First-principles data

DFT (r2SCAN) predicts that W migration by the vacancy mechanism in θ-TaN (space group P-6m2) (path: the lowest for long-range travel along one line, on Ta's site, paired with a vacancy of Ta) (remark: a rival form or path lies close; not checked against measurements) has a migration volume (positive if pressure raises the barrier) of 3.2 Å³, a ∂E$_m$/∂ε$_{biax}$ in the (001) plane, tensile strain positive of -118 meV/%, a minimum strain derivative of the migration barrier over orientations, uniaxial stress along [100] (tensile strain positive) of -106 meV/% and a maximum strain derivative of the migration barrier over orientations, uniaxial stress along [100] (tensile strain positive) of 70 meV/%. DFT (r2SCAN) predicts that Ru migration by the vacancy mechanism in Nb (space group Im-3m) (path: the lowest for long-range travel, on Nb's site, paired with a vacancy of Nb) (remark: a loosely converged saddle; an unconfirmed saddle; the same calculation in PBEsol missed its lab check) has a migration volume (positive if pressure raises the barrier) of 0.6 Å³, a dE_m/dε for in-plane biaxial strain, (110) plane (ε > 0 in tension, min. over orientations) of -51 meV/%, a biaxial strain sensitivity of the activation energy for migration, (110) plane, tension positive, signed maximum over orientations of 45 meV/% and a strain derivative of the migration barrier for uniaxial stress along [100] (tensile strain positive) of -2 meV/%.